DFT results

Compound	Space group	System	Method	Remark	Result
melt-quenched amorphous InGaZnO₄ (quench rate 270 K/ps)	-	O atom (bonded to 2 Ga and 2 Zn; 2.61 Å from the defect) at interstitial H (charge +1; as a hydroxyl; nearest metals Ga at 2.3 Å, In at 2.5 Å, Ga at 2.5 Å, Zn at 2.6 Å and Ga at 2.7 Å)	HSE06 on r2SCAN geometries	such values missed their lab check; a learned potential made the glass	quadrupole coupling C_Q of ¹⁷O -2.46 MHz
gas-phase dissociative ionization e⁻ + SiBr(OMe) → SiBr⁺ + OCH3 + 2 e⁻	-	-	r2SCAN-D4//ωB97X-D3(BJ)	not checked against measurements	thermochemical threshold energy at 0 K 11.92 eV
gaseous Ta(SH)	-	name: (sulfanyl)tantalum	PBE0-D3(BJ)//ωB97X-D3(BJ)	not checked against measurements	anion vertical detachment energy 1.11 eV
Si₀.₅Ge₀.₅(100)(2×1) with one H per dimer atom	-	removal of one surface atom as SiH(g), 1.23 nm² slab cell	HSE06//r2SCAN+rVV10	not checked against measurements; an upper bound; one random arrangement of the alloy	removal energy (at the easiest site found, with any ligands taken from the surface) 6.20 eV
the gas-phase dissociation Bi(SH)2 → Bi(SH) + SH	-	-	CCSD(T)//ωB97X-D3(BJ)	not checked against measurements	bond dissociation energy at 0 K 1.89 eV
AuHf	P4/nmm	r2SCAN-optimized geometry	PBEsol + Boltzmann transport with a constant relaxation time	the same calculation in r2SCAN missed its lab check on Hall coefficients for a constant mean free path; a component's sign depends on the scattering that is assumed	ordinary weak-field Hall coefficient at 295 K (negative if electron-like) (field along a) -1.03 ×10⁻¹⁰ m³/C; ordinary weak-field Hall coefficient at 295 K (negative if electron-like) (field along c) 1.57 ×10⁻¹⁰ m³/C; ordinary weak-field Hall coefficient at 295 K (negative if electron-like) (averaged over directions) -0.160 ×10⁻¹⁰ m³/C
BF₂-OSi(OH)₃ + OH⁻ reaction in water (B–O cleavage, borosilicate glass cluster model)	-	3 added explicit waters, c(etchant) = 1 mol/L, associative path instead of the lowest path located	PBE0-D3(BJ)/SMD//B3LYP-D4	this method missed its lab check; rough, as a constrained structure stands in for a saddle	Gibbs energy barrier at 25 °C (largest rise from the reactants or any minimum reached first) 93.7 kJ/mol
RuH2(PF3)2 adsorbed on Ru(0001)	-	-	rev-vdW-DF2	a ligand is bound by another atom than usual	net Bader charge on the adsorbate -0.35 e; work function change on adsorption (one adsorbate per 1.02 nm²) -0.01 eV; highest harmonic wavenumber of the adsorbate 1571 cm-1
gaseous BCl(NMe2)2	-	name: chlorobis(dimethylamino)borane	ωB97M-V//ωB97X-D3(BJ)	-	N 2p share of the orbital emptied by vertical ionization 76 %; H 1s share of the orbital emptied by vertical ionization 18 %; root-mean-square radius of the orbital emptied by vertical ionization 2.0 Å
dimerized Si(100) slab (2×1 reconstruction, one terminal H per dimer atom)	-	band of the C-C stretch of CH3 bonded to C (mixed with the wag of CH2 bonded to C and Si; one mode per cell) at the reacting site after the step Si-H* + Si(nPr)Cl3 → Si-Si(nPr)Cl2* + HCl, 1.2 nm² per periodic cell	r2SCAN+rVV10	the product may have lower forms	harmonic wavenumber 1042 cm-1; harmonic wavenumber with D in place of H 857 cm-1
zircon-type HfSiO₄	-	N substitutional on O, Cs geometry, charge q = 0	DFT (r2SCAN)	-	bond length N-Si (at the defect) 1.706 Å; net spin moment 1 μB
amorphous InGaZnO_x (In/Ga/Zn molar ratio 2/1/1)	-	O atom (bonded to 3 In and 1 Zn; 3.52 Å from the defect) at an O vacancy (charge +2; the missing O was bonded to 1 In and 2 Ga; nearest metals In at 2.0 Å, Ga at 2.6 Å, Ga at 2.7 Å, Zn at 3.1 Å and Zn at 3.3 Å)	HSE06 on r2SCAN geometries	such values missed their lab check; a learned potential made the glass	quadrupole coupling C_Q of ¹⁷O 1.67 MHz
4H-SiC	-	Mn interstitial defect, under the most favourable growth conditions for the dopant, Δμ_Mn = -0.39 eV relative to the elemental phase	r2SCAN with HSE06 band edges	a lower state may be missing; not checked against measurements	formation energy with Fermi level in mid gap 5.39 eV
amorphous Al2O3 with 7.2 OH per nm²	-	reaction BuNH2 → C4H10N* + H* (by N-H scission; BuNH2 = butylamine), 1.11 nm² cell	r2SCAN+rVV10	this method missed its lab check on barriers; one patch of a glass that a learned potential made; the slab has a lower form	activation barrier (from the adsorbed state) 1.41 eV; transition-state energy (relative to the separated reactants) -0.26 eV
gaseous CHBrI	-	name: bromoiodomethyl radical	ωB97M-V//ωB97X-D3(BJ)	-	change in the cation's energy on relaxing from the neutral's geometry -0.18 eV; change in the anion's energy on relaxing from the neutral's geometry -0.97 eV
the reaction Ir(chd)* + O* → Ir* + cyclo[CH(O)CHCH2CH2CHCH]* on Ir(111)	-	chd: 1,3-cyclohexadiene	harmonic transition-state theory on rev-vdW-DF2	this method missed its lab check on barriers; the saddle is only one stage's, and another may be higher; a much lower path may exist; DFT didn't follow the whole path	log10 of the forward rate constant in s⁻¹ (200 °C, per site at unit coverages) -11.1; log10 of the forward rate constant in s⁻¹ (300 °C, per site at unit coverages) -7.2; log10 of the forward rate constant in s⁻¹ (400 °C, per site at unit coverages) -4.4; log10 of the backward rate constant in s⁻¹ (300 °C, per site at unit coverages) 3.8